Within DFT-PBE, LaPd2O4 [I4_1/a] is found to have a density of 7.43 g/cm³, an energy above competing phases of -43 meV/atom, a cohesive energy of 5.03 eV/atom and a states at Fermi level of 0.70 per eV per atom.

PtInAl [P4/nmm] was studied in DFT (r2SCAN), where its net moment equals 0.0 μB per atom.

Within r2SCAN+rVV10, K2CuSb [Cmcm] is found to have a theoretical least direct gap of 1.46 eV.

Co3(AsO4)2 [R-3m] was studied in r2SCAN+rVV10, where its volume equals 11 Å³ per atom.

SrCa3B16O28 [Pm] was studied in DFT (r2SCAN), where its net moment equals 0.0 μB per atom.

Within DFT (r2SCAN), MoFeNi6 [P-6m2] is found to have an energy of formation of 0.0 eV per atom.

Within DFT-PBE, Ca2LuRh2 [Immm] is found to have a density of 6.43 g/cm³, an energy above competing phases of 69 meV/atom, a cohesive energy of 4.39 eV/atom and a states at Fermi level of 0.45 per eV per atom.

Within a learned potential, harmonic, on a structure that the potential relaxed and DFT didn't, V7O15 [P1] is found to have a lowest optical phonon at Γ (negative if imaginary) by a learned potential of 53 cm⁻¹, a highest phonon at Γ without the LO shift by a learned potential of 1054 cm⁻¹, a lowest phonon among the waves that double the cell (negative if imaginary) by a learned potential of 42 cm⁻¹, a most imaginary phonon (negative, or 0 if there is none) by a learned potential of 0 cm⁻¹, a top of the phonon spectrum by a learned potential of 1061 cm⁻¹ and a mean phonon frequency by a learned potential of 408 cm⁻¹.